5-layer stack of WS2 in AbA BcB CaC BcB CaC stacking, site order: bottom to top, uppercase = anion by r²SCAN+rVV10 (remark: not checked against measurements) → mean electrostatic potential at the atomic positions in layer 5 referenced to that in layer 4 (bottom layer counted first) -60.6 mV, net electron transfer from layer 4 to the overlying layer 5 1.74 ×10¹² cm⁻²